Simulation summary

At the DFT-PBEsol level, Li2AuGe (F-43m, cubic) shows a magnetic moment of 0.0 μB per atom.

At the r2SCAN+rVV10 level, ZrSF (Pmmn) shows a magnetic moment of 0.0 μB per atom.

According to rev-vdW-DF2, Ca2(CN2)I2 (C2/m, monoclinic) has a magnetic moment of 0.0 μB per atom.

At the DFT-r2SCAN level, Cr8Al3B6 (Cmmm, orthorhombic) (remark: the magnetic order is undecided) shows a magnetic moment of 0.0 μB per atom.

At the optB86b-vdW level, TeSe2 (C2/m, monoclinic) shows a magnetic moment of 0.0 μB per atom.

According to DFT-PBEsol, LiCaFeAs2 (P4/nmm, tetragonal) (remark: the magnetic order is undecided) has a magnetic moment of 0.0 μB per atom.

At the r2SCAN+D4 level, BiSbIBr (C2/m, monoclinic) shows a magnetic moment of 0.0 μB per atom.

According to DFT-r2SCAN, CaZr2TiN4 (Cmmm, orthorhombic) has a magnetic moment of 0.0 μB per atom.

According to DFT-r2SCAN, MoRuZn (P4/mmm, tetragonal) has a magnetic moment of 0.0 μB per atom.

At the DFT-r2SCAN level, LiAuAs2I8 (P1, triclinic) shows a magnetic moment of 0.0 μB per atom.

At the DFT-PBEsol level, LiMgF3 (P21/c, monoclinic) shows a magnetic moment of 0.0 μB per atom.

At the DFT-r2SCAN level, Be3Zn2SiP2 (Imm2, orthorhombic) shows a magnetic moment of 0.0 μB per atom.